Holes in NaIO3 [Pnma] was studied in r2SCAN+SOC, where its thermoelectric power (TEP) at room temperature with doping of 1e+18 per cubic centimetre equals 663 μV/K, its thermoelectric power (TEP) at room temperature with doping of 1e+19 per cubic centimetre equals 465 μV/K, its thermoelectric power (TEP) at room temperature with doping of 1e+20 per cubic centimetre equals 271 μV/K and its thermoelectric power (TEP) at room temperature with doping of 1e+21 per cubic centimetre equals 102 μV/K.
Within r2SCAN+SOC, ZnHfN2 [I41/amd] is found to have a S_a (undoped, 900 K) of -93 μV/K and a thermoelectric power of the undoped crystal parallel to the c axis at 900 K of -611 μV/K.
Within r2SCAN+rVV10 and r2SCAN, SI2O6 [C2/c] is found to have a position of the strongest infrared absorption band of 1023 1/cm, an IR intensity of the most intense mode of 2311 km/mol, an infrared intensity sum of 11978 km/mol and a maximum polar LO phonon wavenumber of 1148 1/cm.
Within DFT (r2SCAN), double perovskite Sr2AlNbO6 is found to have a theoretical E_g^dir of 3.50 eV.
BaY2MgO5 [Immm] was studied in DFT (r2SCAN), where its electron–LO-phonon coupling constant α_e equals 2.90, its electron polaron binding energy equals 171 meV, its electron-polaron mass m_pol equals 1.4 m_e and its mean longitudinal optical phonon energy equals 57 meV.
The mercury 4f7/2 core state in HgCd3Te4 [P-43m] was studied in hybrid DFT (HSE06), where its E_B measured from E_VBM equals 98.44 eV.
B2AsP [P-4m2] (absolute temperature 300 K) was studied in DFT (r2SCAN), where its median free path ℓ of the phonons that carry heat equals 730 nm, its median phonon group velocity (heat-carrying modes) equals 4.6 km/s and its median lifetime of the phonons responsible for heat conduction equals 150 ps.
Within DFT (r2SCAN), RbCr5S8 [C2/m] is found to have a root-mean-square displacement of Rb along one axis at 298 K of 0.166 Å, a root-mean-square displacement of Cr along one axis at 298 K of 0.075 Å and a root-mean-square displacement of S along one axis at 298 K of 0.079 Å.